Ba2ULi2S5 [C2/m] by PBEsol → K0 42 GPa
NbRu₅RhAl₅ [I-4m2] by r2SCAN+rVV10 → electronic density of states near the Fermi level (within about 0.4 eV) 0.475 states/eV per atom
InAlS3 [R3c], -1% biaxial strain in the (0001) plane by PBEsol → E(ε) − E(0) 2.379 meV atom⁻¹, direction-averaged in-plane stress σip (positive for tension) -1.937 GPa
Mn₅Fe₂Co₇ [P4/mmm] by MEAM (force field) → K0 186 GPa
Ag4Pb [R-3m] by r2SCAN (remark: without LO-TO splitting) → highest phonon wavenumber at q = 0 (without LO–TO splitting) 163 cm-1
Sn₅S₂SeTe₂ [R-3m], at 8 GPa by PBEsol → computed VBM–CBM gap 0.00 eV
KTcCl₆ [R-3m] by PET-MAD-S 1.6 (machine-learned potential) (remark: without LO-TO splitting) → highest phonon wavenumber at q = 0 (without LO–TO splitting) 374 cm-1
WV₂S₂Se₄ [P3m1], spins ferromagnetic by r2SCAN+D3(BJ) → largest on-site spin moment 1.095 μB
As₃Al₂N₃P₂ [Cm] by PET-OMat-S (machine-learned potential) → K0 42 GPa
Ni3Sn-type Ti₃In, +0.5% biaxial strain in the (0001) plane by r2SCAN → cell volume per atom 18.1 Å³/atom
Mg₃SnSSe₃ [Cm] by PBEsol → computed VBM–CBM gap 0.82 eV
β-LiVPO₅ by r2SCAN → lattice parameter a 7.332 Å, b-axis lattice constant 6.298 Å, c-axis lattice parameter 7.206 Å, crystallographic density Dx 3.370 g/cm^3, mean NN distance 1.626 Å, shortest distance between vanadium and a neighbouring atom 1.661 Å